W(110)/amorphous Al₂O₃/W(110) stack, O atom (bonded to 3 Al at 1.79 to 1.82 Å; 3.5 Å into the amorphous Al2O3 from the electrode's outer plane) in a stack
functional: r2SCAN ΔSCF
remark: atoms' shifts narrowly missed their lab check; one small model of the interface; the stack has a lower, rebuilt form; the oxide's binding energies are probably too high
XPS binding energy of O 1s with respect to the Fermi level, calibrated to a single experimental line: 531.39 eV

α-cristobalite SiO2(101) with 4.9 single silanols per nm², surface O atom (bonded to Si, and to Al of the adsorbate; accepting an H bond from O; 0.2 Å below the adsorbate-free surface's top heavy atom) beside the adsorbed product of the step O-AlMe2* + O3 → O-AlMe(CH2-OOOH)* (earlier: AlMe3 monomer binds at O-H and loses Me as CH4), coverage 0.61 per nm²
functional: r2SCAN ΔSCF on r2SCAN+rVV10 geometries
remark: its lab check passed, but had no case like this; the product may have lower forms
O 1s core-electron binding energy (CEBE) from the adsorbate-free substrate's vacuum level on a scale anchored to one measured line: 537.04 eV
ΔE_B(O 1s) relative to the substrate line: -0.93 eV
O 1s BE shift from the substrate line (initial-state part only): -0.69 eV
O 1s XPS shift due to final-state effects, measured from the substrate's own peak: -0.24 eV

aminated monoclinic HfO₂(001) (bridging NH₂: 3.8 nm⁻², bridging OH: 3.8 nm⁻²), surface O atom (bonded to 3 Hf; 1.8 Å below the surface's top heavy atom; one of 4 alike)
functional: HSE06 ΔSCF on r2SCAN+rVV10 geometries
remark: its lab check passed, but had no case like this; the surface is metastable, as it has a lower form
O 1s core-electron binding energy (CEBE) relative to vacuum after calibration to a single measured line: 534.56 eV
ΔE_B(O 1s) relative to the substrate line: -0.14 eV

hydroxylated α-Al₂O₃(0001) surface with 15.3 bridging OH groups per nm², surface O atom (bonded to H and 2 Al, and to Hf of the adsorbate; donating an H bond to O; level with the adsorbate-free surface's top heavy atom) beside the adsorbed product of the step O-Hf(NEtMe)3* + H2O → O-Hf(NEtMe)2(OH)* + HNEtMe (earlier: Hf(NEtMe)4 binds at O-H and loses NEtMe as HNEtMe), adsorbed at an areal density of 0.73/nm²
functional: HSE06 ΔSCF on r2SCAN+rVV10 geometries
remark: its lab check passed, but had no case like this; the product may have lower forms
O 1s core-electron binding energy (CEBE) from the adsorbate-free substrate's vacuum level on a scale anchored to one measured line: 535.93 eV
ΔE_B(O 1s) relative to the substrate line: 1.77 eV

monoclinic HfO2(001) between Ti3AlC(001) electrodes, O atom (bonded to 3 Hf at 2.05 to 2.19 Å and 1 La at 2.55 Å; bonded to the added La; 4.2 Å into the monoclinic HfO2(001) from the electrode's outer plane) at La on Hf's site (2.8 Å into the monoclinic HfO2(001) from the electrode's outer plane) in a stack
functional: r2SCAN ΔSCF
remark: atoms' shifts narrowly missed their lab check; one small model of the interface; the stack's own moments are left out; the oxide's binding energies are probably too high
XPS binding energy of O 1s with respect to the Fermi level, calibrated to a single experimental line: 531.65 eV

amorphous InGaZnO₄ surface with OH at an areal density of 6.9 nm⁻², surface O atom (bonded to Zn and Ga, and to Si of the adsorbate; 0.5 Å below the adsorbate-free surface's top heavy atom) beside reacted Si2Cl6 (split into Cl5Si2 (on O) and Cl (on Ga)), adsorbed at an areal density of 0.86/nm²
functional: PBEsol ΔSCF on r2SCAN+rVV10 geometries
remark: its lab check passed, but had no case like this; one small patch, and a learned potential made the glass; the surface is metastable, as it has a lower form; other products may be lower
O 1s core-electron binding energy (CEBE) from the adsorbate-free substrate's vacuum level on a scale anchored to one measured line: 536.46 eV
ΔE_B(O 1s) relative to the substrate line: 1.81 eV

Ru(0001)-(2×2) with 0.25 ML of O in hcp sites, O atom (bonded to S) of intact adsorbed MeSO3H, adsorbed at an areal density of 0.99/nm²
functional: RPBE ΔSCF on r2SCAN+rVV10 geometries
remark: its lab check passed, but had no case like this; at best metastable, as a reacted form is lower
Fermi-referenced O 1s XPS binding energy calibrated to a single measured peak: 532.01 eV

AlN(0001), with NH2 on three in four of the top Al atoms and NH3 on the rest, O atom (in C5HF6O2, which has no bond to the surface; bonded to C; accepting an H bond from N; one of 2 alike) of reacted hexafluoroacetylacetone (enol) (split into C5HF6O2 (with no bond to the surface) and H (on N)), coverage 1.00 per nm²
functional: HSE06 ΔSCF on r2SCAN+rVV10 geometries
remark: its lab check passed, but had no case like this; the slab has an unscreened polarization field; the slab's own field lowers the top's lines by roughly 0.55 eV against the substrate's; other products may be lower
O 1s core-electron binding energy (CEBE) from the adsorbate-free substrate's vacuum level on a scale anchored to one measured line: 534.88 eV